We ran GLLB-SC on MgZnO2 (R3m) (+0.5% biaxial strain in the (0001) plane) and found that its calculated band gap E<sub>g</sub> is 3.8 eV. Measurements on Mg0.5Zn0.5O (alloy) find a band gap of 4.5 eV (film). We ran PBE+D3(BJ) on Sn<sub>3</sub>GeO<sub>8</sub> (Pmm2) and found that its calculated band gap E<sub>g</sub> is 0.7 eV.